Calculated properties

Task: estimate the r2SCAN result for Sc2Zr3Pt3 (P63/mcm).
Answer: heat of formation -0.97 eV/atom

Q: What does r2SCAN+rVV10 give for rhombohedral Ba$_2$BiO$_3$I (#148)?
A: The heat of formation is -2.19 eV/atom.

Q: What does PBE give for trigonal CdAs$_2$O$_6$ (#162)?
A: The shear modulus is 57 GPa and the Young's modulus is 150 GPa.

Task: estimate the HSE06 result for rhombohedral K$_3$Cu$_3$As$_2$ (#166).
Answer: calculated energy gap 2.05 eV